## orthorhombic Sr2AcYO4I2 (#38)
MACE-MPA-0+D3(BJ) (machine-learned potential) results
highest zone-centre vibration of the computed cell: 594.3 cm⁻¹

## cubic Ti4Ni5Ag3Al4 (#215)
SevenNet-0 (machine-learned potential) results
highest zone-centre vibration of the computed cell: 309.3 cm⁻¹
energy of mixing from TiAg2Al and TiNi2Al in the Fm-3m structure: 73.92 meV/atom

## monoclinic Ba4SiGeTe8 (#6)
PET-OMat-S (machine-learned potential) results
highest zone-centre vibration of the computed cell: 345.4 cm⁻¹
energy of mixing from Ba2SiTe4 and Ba2GeTe4 in the P21/m structure: 0.326 meV/atom

## cubic Ag3AuSn4Sb4 (#215)
r2SCAN results
highest zone-centre vibration of the computed cell: 110.5 cm⁻¹
energy of mixing from AgSnSb and AuSnSb in the F-43m structure: -0.020 meV/atom

## Sb5As3Se12 (Pm)
PET-OMat-S+D3(BJ) (machine-learned potential) results
highest zone-centre vibration of the computed cell: 248.3 cm⁻¹
energy of mixing from Sb2Se3 and As2Se3 in the Pnma structure: 11.35 meV/atom

## monoclinic Cs2Fe2I5Br (#8)
PBEsol results
highest zone-centre vibration of the computed cell: 278.0 cm⁻¹
largest spin moment on one atom: 3.295 μB

## monoclinic Na2Li2PtO4 (#8)
MACE-MPA-0 (machine-learned potential) results
highest zone-centre vibration of the computed cell: 591.6 cm⁻¹

## monoclinic BaAg2GeSe3S (#8)
SevenNet-l3i5 (machine-learned potential) results
highest zone-centre vibration of the computed cell: 329.2 cm⁻¹